Computed values

Compound & Space group & Functional & Result \\
\hline
hexagonal Al3IrTa2 & P63/mmc, #194 & hybrid DFT (HSE06) & elastic constant C33 383.0 GPa; elastic constant C44 130.3 GPa; ν_VRH 0.254; longitudinal sound velocity vl (polycrystalline) 5.593 km/s; transverse sound velocity vt of the polycrystalline aggregate 3.210 km/s; Debye characteristic temperature from elastic data 428.5 K \\
tetragonal Mg2Sc2Zr & I4/mmm, #139 & DFT-PBEsol & elastic constant C33 77.35 GPa; elastic constant C44 56.92 GPa; direction-averaged Drude plasma frequency 3.464 eV; in-plane Drude plasma frequency 3.929 eV; intraband plasma energy for polarisation parallel to the c axis 2.264 eV; directionally averaged resistivity–mean free path product 15.18 10⁻¹⁶ Ω m² \\
rhombohedral C6Sr & R-3m, #166 & DFT-PBEsol & elastic constant C33 114.5 GPa; elastic constant C44 18.06 GPa; ν_VRH 0.234 \\
rhombohedral AsPSc2 & R-3m, #166 & DFT-PBEsol & elastic constant C33 157.2 GPa; elastic constant C44 78.69 GPa; ν_VRH 0.245; longitudinal sound velocity vl (polycrystalline) 6.463 km/s; transverse sound velocity vt of the polycrystalline aggregate 3.758 km/s; Debye characteristic temperature from elastic data 465.4 K \\